Simulation summary

Formula  Symmetry  Case  Theory  Remark  Result
molybdenum (Mo)  Im-3m, no. 229  C occupying an interstitial site at a ⟨100⟩ dislocation of edge character, ⟨100⟩(011) slip system, dislocation line along ⟨011⟩, one defect every 8.9 Å along the dislocation  DFT-PBEsol  -  distance between C and its closest neighboring atom at the core 2.08 Å; Loewdin partial charge of the carbon atom at the dislocation core -0.74 e; core-centre distance of the minimum-energy site 3.2 Å; excess Voronoi volume of the lowest-energy site, evaluated in the undecorated dislocation core 14.4 %
elemental silicon (Si)  Fd-3m, no. 227  C_Si at a Lomer edge dislocation, Burgers vector 1/2⟨110⟩, line along ⟨110⟩, glide plane (001), core structure: 5/7 ring, one defect per 15.4 Å of line  DFT-r2SCAN  the crystal between the cell's cores is strongly sheared  dNN(C) at the dislocation core, q = 0 1.92 Å; Loewdin partial charge of the carbon atom at the dislocation core, for overall defect charge 0 -0.85 e; lowest-energy site to core center distance (q = 0) 4.0 Å; excess Voronoi volume, in the undecorated dislocation core, of the lowest-energy site for defect charge 0 -10.9 %
wolfram (W)  Im-3m, no. 229  C interstitial at the 1/2⟨111⟩ screw dislocation, 1/2⟨111⟩ dislocation, line along ⟨111⟩, one defect every 8.2 Å along the dislocation  DFT-PBEsol  -  dNN(C) in the bulk 1.94 Å; Löwdin atomic charge on C (bulk) -0.68 e
InP  F-43m  C on In's site at the P core of the 30° Shockley partial, Burgers vector 1/6⟨112⟩, line along ⟨110⟩, glide plane (111), core structure: glide set, with its core atoms paired along the line, one defect per 16.7 Å of line  DFT-r2SCAN  -  dNN(C) at the dislocation core, q = 0 1.82 Å; Loewdin partial charge of the carbon atom at the dislocation core, for overall defect charge 0 -0.52 e; Hirshfeld magnetic moment of C at the dislocation core in charge state 0 0.41 μ_B; lowest-energy site to core center distance (q = 0) 2.9 Å; excess Voronoi volume, in the undecorated dislocation core, of the lowest-energy site for defect charge 0 1.2 %
gallium monoarsenide (GaAs)  F-43m, no. 216  C_As substitutional defect at a 90° Shockley partial with Ga core, Burgers vector 1/6⟨112⟩, line along ⟨110⟩, glide plane (111), core structure: glide set, with the double-period reconstruction, one defect per 16.0 Å of line  DFT-r2SCAN  -  d_min(C–X) in bulk, X = any neighboring atom, charge state -1 2.04 Å; net charge on the carbon atom from Löwdin population analysis, for the bulk defect with total charge -1 -0.75 e
Ge  Fd-3m  C on Ge's site at the 30° Shockley partial, Burgers vector 1/6⟨112⟩, line along ⟨110⟩, glide plane (111), core structure: glide set, with its core atoms paired along the line, one defect per 16.1 Å of line  DFT-r2SCAN  -  dNN(C) at the dislocation core, q = 0 2.05 Å; Loewdin partial charge of the carbon atom at the dislocation core, for overall defect charge 0 -0.64 e; lowest-energy site to core center distance (q = 0) 4.3 Å; excess Voronoi volume, in the undecorated dislocation core, of the lowest-energy site for defect charge 0 -4.8 %